DFT results

Crystal & Functional & Result \\
\hline
Te on S's site beside a vacancy of S across the layer in free-standing monolayer 2H-WS2 & HSE06 & equilibrium charge state at midgap 0.00 e; upper limit of the stable charge-state range 0.00 e; most negative thermodynamically stable charge -1 e \\
W_Mo in free-standing monolayer 2H-MoS$_{2}$ under 2% biaxial tensile strain & r2SCAN+rVV10 & equilibrium charge state at midgap 0.00 e \\
an adatom of Cs on free-standing monolayer 2H-WSe2 & dielectric-dependent range-separated hybrid r2SCAN & equilibrium charge state at midgap 1 e; upper limit of the stable charge-state range 1 e; most negative thermodynamically stable charge 0.00 e \\
Cl on an inner site of S in free-standing monolayer TiS3 & rev-vdW-DF2 & equilibrium charge state at midgap 1 e \\